| Crystal | Space group | System | Theory | Result |
|---|---|---|---|---|
| VTaS5 | No. 6 | P = 1 GPa | DFT (LDA) | density of states within about 0.2 eV of the Fermi energy 0.623 states/eV per atom |
| Ni3Pt4Pd | No. 99 | - | DFT-PBEsol | density of states within about 0.2 eV of the Fermi energy 1.500 states/eV per atom; spin polarisation in the vicinity of the Fermi level -40.65 %; largest atomic spin magnetic moment 0.785 Bohr magnetons |
| ReNbSSe3 | No. 156 | - | rev-vdW-DF2 | density of states within about 0.2 eV of the Fermi energy 0.783 states/eV per atom |
| AlLu2Mg | No. 225 | - | DFT-PBEsol | density of states within about 0.2 eV of the Fermi energy 0.548 states/eV per atom; mean Fermi velocity ⟨vF⟩ 4.384 10⁵ m/s; shear modulus (VRH average) 39.64 GPa; VRH Young's modulus 98.25 GPa; elastic constant C11 84.81 GPa; elastic constant C12 51.78 GPa |